DFT results

In(OH)2(H2O)-SbH2 + H2O2 reaction in water (In–Sb bond oxidation, cluster model of InSb), stepwise oxidation mechanism, 3 additional explicit waters, etchant concentration 1 mol/L by r2SCAN-D4/SMD//B3LYP-D4 (remark: this method missed its lab check; includes the metal's uptake of water; the metal may hold too few waters) => relative Gibbs energy of the pre-reactive complex (25 °C, separated reactants as zero) -20.1 kJ/mol, relative Gibbs free energy of TS1 (In-O bond forming and 2 H transfers, 25 °C, separated reactants set to zero) -1.4 kJ/mol, ΔG of the intermediate vs. separated reactants (bond intact, new ligand other than H2O on the metal, 25 °C) -21.8 kJ/mol, ΔG(isolated reactants → TS2) at 25 °C (Sb-O formation, In-Sb and O-O cleavage and H transfer in TS2) 41.9 kJ/mol, G(product complex) − G(separated reactants) at 25 °C -298.7 kJ/mol
reaction in which peracetic acid oxidizes the Ge–Si bond of the SiGe model cluster GeH(SiH3)(OH)–SiH3 in water, stepwise oxidation mechanism, 3 additional explicit waters, etchant concentration 1 mol/L by ωB97M-V/C-PCM//B3LYP-D4 (remark: this method missed its lab check) => relative Gibbs energy of the pre-reactive complex (25 °C, separated reactants as zero) 22.3 kJ/mol, G_rel of the 1st TS (forming Si–O bond, 25 °C, zero at separated reactants) 90.3 kJ/mol, free energy ΔG_int at 25 °C of the reaction intermediate prior to bond scission relative to the free reactants 59.0 kJ/mol, Gibbs energy of the second transition state relative to the separated reactants (Ge-O forms, Ge-Si breaks, O-O breaks and 2 H transfers, 25 °C) 75.0 kJ/mol, G(product complex) − G(separated reactants) at 25 °C -427.2 kJ/mol
GeH2(GeH3)-GeH3 + H2O2 reaction in water (Ge–Ge bond oxidation, Ge cluster model), oxidation by a one-step mechanism, 1 mol dm⁻³ etchant, 3 explicit water molecules added by DLPNO-CCSD(T)/CBS//B3LYP-D4 plus ωB97M-V/SMD solvation (remark: this method missed its lab check) => relative Gibbs energy of the pre-reactive complex (25 °C, separated reactants as zero) 31.6 kJ/mol, Gibbs energy of the transition state relative to the separated reactants (2 Ge-O bonds form, Ge-Ge breaks, O-O breaks and 4 H transfers, 25 °C) 159.8 kJ/mol, G(product complex) − G(separated reactants) at 25 °C -328.4 kJ/mol
hydrolysis of the Si–N bond in the silicon nitride cluster model Si(NH2)3-NH2 by water in aqueous solution, associative reaction in pure water with 3 more waters included explicitly by ωB97M-V/C-PCM//B3LYP-D4 (remark: this method missed its lab check) => relative Gibbs energy of the pre-reactive complex (25 °C, separated reactants as zero) 20.9 kJ/mol, G_rel of the 1st TS (forming Si–O bond, 25 °C, zero at separated reactants) 78.3 kJ/mol, Gibbs free energy of the first intermediate (adduct) relative to the separated reactants at 25 °C 10.2 kJ/mol, G(INT2, adduct) − G(separated reactants) at 25 °C 4.6 kJ/mol, ΔG‡(TS2) with respect to the separated reactants for Si–N bond scission at 25 °C 5.9 kJ/mol, G(product complex) − G(separated reactants) at 25 °C -47.4 kJ/mol
hydrolysis of Si(OH)2F–OSi(OH)3 (a cluster mimicking SiO2) at the Si–O bond promoted by HF(aq), 1 M etchant, 3 more waters treated explicitly, associative channel by ωB97M-V/C-PCM//B3LYP-D4 (remark: this method missed its lab check) => relative Gibbs energy of the pre-reactive complex (25 °C, separated reactants as zero) 22.9 kJ/mol, ΔG(INT) vs. separated reactants (adduct, 25 °C) 47.1 kJ/mol, relative Gibbs energy of TS2 at 25 °C (Si-O cleavage and 3 H transfers, separated reactants set to zero) 90.9 kJ/mol, G(product complex) − G(separated reactants) at 25 °C 30.4 kJ/mol
wet-chemical oxidation by aqueous H2O2 of the Si-Si bond of Si(OH)2-Si on a Si(100)-like edge of a 10-atom Si cage cluster passivated with H, stepwise oxidation mechanism, 3 additional explicit waters, etchant concentration 1 mol/L by LC-ωPBE-D3(BJ)/SMD//B3LYP-D4 (remark: this method missed its lab check) => relative Gibbs energy of the pre-reactive complex (25 °C, separated reactants as zero) 23.4 kJ/mol, ΔG(INT) vs. separated reactants (adduct, 25 °C) 79.2 kJ/mol, ΔG‡ of TS2 measured from the separated reactants at 25 °C (Si–O formation with Si–Si and O–O scission and 2 H transfers) 98.5 kJ/mol, G(product complex) − G(separated reactants) at 25 °C -489.2 kJ/mol
Ge–Si bond cleavage in Ge(GeH3)(SiH3)(OH)-SiH3 (a cluster model of SiGe) by OH⁻ in aqueous solution, 1 M etchant, 3 more waters treated explicitly, associative channel by ωB97M-V/SMD//B3LYP-D4 (remark: this method missed its lab check) => relative Gibbs energy of the pre-reactive complex (25 °C, separated reactants as zero) 13.3 kJ/mol, relative Gibbs energy of TS1 (Ge-O bond forming and H transfer, 25 °C, separated reactants taken as zero) 31.3 kJ/mol, Gibbs free energy of the first intermediate (adduct) relative to the separated reactants at 25 °C 27.7 kJ/mol, Gibbs free energy change at 25 °C from the separated reactants to the second intermediate, with the bond broken and a new group bonded to the central atom 74.8 kJ/mol, Gibbs free energy of TS3 (H transfer) relative to the separated reactants at 25 °C 88.3 kJ/mol, G(product complex) − G(separated reactants) at 25 °C 1.5 kJ/mol
cleavage of the Si–N bond of Si(NH2)2-NH in cyclic Si(NH2)2NH(SiH2NH), a cluster model for silicon nitride, by aqueous OH⁻, 1 M etchant, 3 more waters treated explicitly, associative channel by ωB97M-V/C-PCM//B3LYP-D4 (remark: this method missed its lab check) => relative Gibbs energy of the pre-reactive complex (25 °C, separated reactants as zero) 34.8 kJ/mol, relative Gibbs energy of TS1 (Si-O bond forming and H transfer, 25 °C, separated reactants taken as zero) 53.0 kJ/mol, ΔG(INT) vs. separated reactants (adduct, 25 °C) 16.0 kJ/mol, G_rel of transition state 2 (H transfer and Si–N bond rupture, 25 °C, zero at the isolated reactants) 18.7 kJ/mol, G(product complex) − G(separated reactants) at 25 °C -80.9 kJ/mol